| formula | functional | remark | formation energy relative to CH4(g) and H2(g) [eV] |
|---|---|---|---|
| CH2CC on Al/Rh-terminated RhAl(110) | rev-vdW-DF2 | this method missed its lab check | 4.42 |